Computed values

[B3LYP-D4/C-PCM] the second transition state in the aqueous cleavage of the Si-Ge bond of Si(OSiH3)(GeH3)2-GeH3 (a cluster model of SiGe under its native oxide) by water, 3 further explicit waters, in pure water, direct path with no adduct; at this point: 2 H transfers: d(Si–Ge) for the bond to the leaving group = 4.095 Å, absolute value of the imaginary frequency = 1273 cm⁻¹